{"formula": "diamond cubic Si", "sg": "Fd-3m", "case": "Cu on Si's site, charge 0, spin 1/2, about Cs symmetry, nucleus: Si with 3 Si at 2.34 to 2.37 Å and 1 Cu at 2.37 Å, with the most spin, mean of 2 alike", "xc": "HSE06 hybrid DFT", "remark": "not the lowest state that a search found; not HSE06's ground state; may be spin-contaminated; sensitive to the k-mesh; rough, as it's sensitive to the k-mesh; the isotropic part lacks core polarization", "smallest-magnitude principal value of the ²⁹Si hyperfine tensor [MHz]": -87.1, "middle principal silicon-29 HFC value by magnitude [MHz]": -87.8, "silicon-29 hyperfine interaction along the principal axis of strongest coupling [MHz]": -170}